## tetragonal YbScRh2Te2 (P-4m2, no. 115), +0.5% (001) biaxial strain
r2SCAN meta-GGA results
total energy per atom referenced to zero strain: 0.547 meV per atom
mean in-plane stress σ∥ (positive = tensile): 0.905 GPa

## orthorhombic La3TaS7 (Cmcm, no. 63), +2% (001) biaxial strain
PET-OMAD-S+D3(BJ) (machine-learned potential) results
total energy per atom referenced to zero strain: 5.854 meV per atom
mean in-plane stress σ∥ (positive = tensile): 2.010 GPa

## hexagonal Ru9Al (P-6m2, no. 187), -0.5% (11-20) biaxial strain
GFN1-xTB (tight binding) results
total energy per atom referenced to zero strain: 0.726 meV per atom
mean in-plane stress σ∥ (positive = tensile): -2.085 GPa

## monoclinic In2Si2O7 (indium disilicate) (P21/m, no. 11), +1.5% strain along [100], no Poisson relaxation
DFT (PBEsol) results
total energy per atom referenced to zero strain: 1.448 meV per atom
stress along the uniaxial loading direction (positive for tension): 3.067 GPa

## trigonal AuIn2SnBi (P3m1, no. 156), +3% (0001) biaxial strain
r2SCAN meta-GGA results
remark: doubtful
total energy per atom referenced to zero strain: 7.866 meV per atom

## orthorhombic Ga6AsP5 (C222, no. 21), +1.6% strain along [010], no Poisson relaxation
DFT (PBEsol) results
total energy per atom referenced to zero strain: 1.910 meV per atom
stress along the uniaxial loading direction (positive for tension): 2.047 GPa

## 4H-Ge (P63/mmc), +1% uniaxial strain along [0001]
SOGGA results
total energy per atom referenced to zero strain: 0.844 meV per atom
stress along the uniaxial loading direction (positive for tension): 1.240 GPa

## tetragonal SbOBr (antimony oxybromide) (P4/nmm, no. 129), +4.5% (001) biaxial strain
PET-OMAD-S+D3(BJ) (machine-learned potential) results
remark: doubtful: it relaxed to a cell whose proportions differ from the given one's by over 8%
total energy per atom referenced to zero strain: 33.59 meV per atom
mean in-plane stress σ∥ (positive = tensile): 6.215 GPa

## rhombohedral AuRhO2 (R-3m, no. 166), sheared by +1.8% between the [1-100] and [0001] axes
BLYP results
total energy per atom referenced to zero strain: 0.393 meV per atom
shear stress τ: 0.496 GPa

## trigonal BaLuP2O8 (P-3m1, no. 164), +2% (0001) biaxial strain
PET-OMAD-S (machine-learned potential) results
total energy per atom referenced to zero strain: 4.642 meV per atom
mean in-plane stress σ∥ (positive = tensile): 2.534 GPa

## ZrCo2Ge3 (I4/mmm), -3% biaxial strain in the (001) plane
PET-OMat-S (machine-learned potential) results
total energy per atom referenced to zero strain: 18.41 meV per atom
mean in-plane stress σ∥ (positive = tensile): -6.492 GPa

## NaLa2TaO6 (P21/c), -1.5% biaxial strain in the (001) plane
r2SCAN meta-GGA results
total energy per atom referenced to zero strain: 4.331 meV per atom
mean in-plane stress σ∥ (positive = tensile): -3.227 GPa

## orthorhombic silver aluminum oxide, +0.5% (001) biaxial strain
PET-MAD-S 1.6+D3(BJ) (machine-learned potential) results
total energy per atom referenced to zero strain: 0.251 meV per atom
mean in-plane stress σ∥ (positive = tensile): 0.597 GPa

## trigonal Si5Ge6C (P3m1, no. 156), uniaxially strained by +1.5% along [0001]
SOGGA results
total energy per atom referenced to zero strain: 2.382 meV per atom
stress along the uniaxial loading direction (positive for tension): 2.609 GPa

## orthorhombic GeSe2 (germanium diselenide) (Fdd2, no. 43), +1.2% (100) biaxial strain
r2SCAN meta-GGA results
total energy per atom referenced to zero strain: 0.643 meV per atom
mean in-plane stress σ∥ (positive = tensile): 0.361 GPa

## tetragonal TaNb6 (I4/mmm, no. 139), +2.4% (001) biaxial strain
HSE06 hybrid DFT results
remark: doubtful
total energy per atom referenced to zero strain: 13.16 meV per atom